First-principles data

* Mn2Rb3O8 in R-3m, no. 166: r²SCAN+U nearest-neighbour bond length d(Mn–O) 1.61 Å, nearest-neighbour bond length d(Rb–O) 2.90 Å
* TbGdRb2S4 in P-3m1, no. 164: r²SCAN+rVV10 nearest-neighbour bond length d(Tb–S) 2.78 Å, nearest-neighbour bond length d(Gd–S) 2.79 Å, nearest-neighbour bond length d(Rb–S) 3.30 Å
* In7PdBa2 in P-4m2, no. 115: r2SCAN meta-GGA first-neighbor distance r(In–In) 2.82 Å, nearest-neighbour bond length d(Pd–In) 2.82 Å, nearest-neighbour bond length d(Ba–In) 3.74 Å
* MgMnTiP3O12 in Cc, no. 9: r²SCAN+U nearest-neighbour bond length d(P–O) 1.49 Å, nearest-neighbour bond length d(Mn–O) 1.86 Å, nearest-neighbour bond length d(Ti–O) 1.86 Å, nearest-neighbour bond length d(Mg–O) 2.05 Å
* Ru2LaGeSi in I4mm, no. 107: r2SCAN meta-GGA nearest-neighbour bond length d(Ru–Si) 2.37 Å, nearest-neighbour bond length d(Ru–Ge) 2.45 Å, nearest-neighbour bond length d(La–Ru) 3.27 Å
* NpPdPbO6 in P-31c, no. 163: r2SCAN meta-GGA nearest-neighbour bond length d(Pd–O) 2.01 Å, nearest-neighbour bond length d(Np–O) 2.07 Å, nearest-neighbour bond length d(Pb–O) 2.51 Å
* AuNiTe2 in R-3m, no. 166: r²SCAN+rVV10 nearest-neighbour bond length d(Au–Te) 2.58 Å, nearest-neighbour bond length d(Ni–Te) 2.59 Å
* LaBaLiS3 in Pnma, no. 62: r²SCAN+rVV10 nearest-neighbour bond length d(Li–S) 2.38 Å, nearest-neighbour bond length d(La–S) 2.94 Å, nearest-neighbour bond length d(Ba–S) 3.14 Å
* RuK2CsCl8 in P2/m, no. 10: r²SCAN+rVV10 nearest-neighbour bond length d(Ru–Cl) 2.33 Å, first-neighbor distance r(Cl–Cl) 2.74 Å, nearest-neighbour bond length d(K–Cl) 3.05 Å, nearest-neighbour bond length d(Cs–Cl) 3.60 Å
* TlHg6Se4Br5 in I4/m: r²SCAN+rVV10 nearest-neighbour bond length d(Hg–Se) 2.52 Å, nearest-neighbour bond length d(Hg–Br) 2.87 Å, nearest-neighbour bond length d(Tl–Br) 3.38 Å
* ZrHfP in Pnma, no. 62: r2SCAN meta-GGA nearest-neighbour bond length d(Hf–P) 2.62 Å, nearest-neighbour bond length d(Zr–P) 2.74 Å
* Nb2Sr4O9 in P1, no. 1: r2SCAN meta-GGA nearest-neighbour bond length d(Nb–O) 1.81 Å, nearest-neighbour bond length d(Sr–O) 2.38 Å
* Pd4MgCa2Ge3 in P-4m2, no. 115: r2SCAN meta-GGA nearest-neighbour bond length d(Pd–Ge) 2.45 Å, nearest-neighbour bond length d(Mg–Pd) 2.60 Å, nearest-neighbour bond length d(Ca–Ge) 3.23 Å
* GaInMg2La in I4mm, no. 107: r2SCAN meta-GGA nearest-neighbour bond length d(In–Ga) 2.63 Å, nearest-neighbour bond length d(Mg–Ga) 2.78 Å, nearest-neighbour bond length d(La–Ga) 3.41 Å
* Cr5Mo4 in I4/mmm, no. 139: r2SCAN meta-GGA first-neighbor distance r(Cr–Cr) 2.62 Å, nearest-neighbour bond length d(Mo–Cr) 2.62 Å
* Sn2Co3Se2 in R-3m, no. 166: r2SCAN meta-GGA nearest-neighbour bond length d(Co–Se) 2.26 Å, nearest-neighbour bond length d(Co–Sn) 2.71 Å
* K3RbCs4H8 in R-3m, no. 166: r²SCAN+rVV10 nearest-neighbour bond length d(K–H) 2.88 Å, nearest-neighbour bond length d(Rb–H) 2.94 Å, nearest-neighbour bond length d(Cs–H) 3.07 Å
* CsPuSeF2 in Cmcm: r²SCAN+rVV10 nearest-neighbour bond length d(Pu–F) 2.19 Å, nearest-neighbour bond length d(Pu–Se) 2.96 Å, nearest-neighbour bond length d(Cs–F) 2.98 Å
* NpSc2Ag2Se6 in C2/m, no. 12: r²SCAN+rVV10 nearest-neighbour bond length d(Ag–Se) 2.65 Å, nearest-neighbour bond length d(Sc–Se) 2.71 Å, nearest-neighbour bond length d(Np–Se) 2.83 Å
* Pd5CaSb3 in Cmcm, no. 63: r2SCAN meta-GGA nearest-neighbour bond length d(Pd–Sb) 2.60 Å, nearest-neighbour bond length d(Ca–Pd) 3.33 Å
* Pt2Mg2Sc in Pmmn, no. 59: r2SCAN meta-GGA nearest-neighbour bond length d(Mg–Pt) 2.70 Å, nearest-neighbour bond length d(Sc–Pt) 2.73 Å
* CsLiRuCl6 in P312: r²SCAN+rVV10 nearest-neighbour bond length d(Ru–Cl) 2.34 Å, nearest-neighbour bond length d(Li–Cl) 2.50 Å, nearest-neighbour bond length d(Cs–Cl) 3.41 Å
* HgTl2SiS4 in I-42m, no. 121: r²SCAN+rVV10 nearest-neighbour bond length d(Si–S) 2.15 Å, nearest-neighbour bond length d(Hg–S) 2.60 Å, nearest-neighbour bond length d(Tl–S) 3.19 Å
* KNaFeO3 in C2/c: r²SCAN+U nearest-neighbour bond length d(Fe–O) 1.76 Å, nearest-neighbour bond length d(Na–O) 2.28 Å, nearest-neighbour bond length d(K–O) 2.67 Å